Within optB88-vdW//rev-vdW-DF2, the elementary step Si₃H₈* → SiH₃SiH₂* + SiH₃* over Co/Si-terminated CoSi(100) at an iPr-dad precoverage of 0.6 per nm² (1.56 nm² cell, iPr-dad: 1,4-diisopropyl-1,4-diazabutadiene) (remark: the same calculation in rev-vdW-DF2 missed its lab check on clean surfaces' barriers; an adsorbate has partly split; an adsorbed state may be short-lived; it may split as it lands) is found to have an activation barrier from the adsorbed reactant of 0.36 eV.

Within optB88-vdW//rev-vdW-DF2, the CH₃F* → CH₃* + F* step on a η2-CuAl(001) slab with Al/Cu termination, Miller indices referred to axes b < c < a (remark: the same calculation in rev-vdW-DF2 missed its lab check) is found to have an activation barrier from the adsorbed reactant of 0.33 eV and an energy of the transition state relative to the gas-phase reactant of -0.10 eV.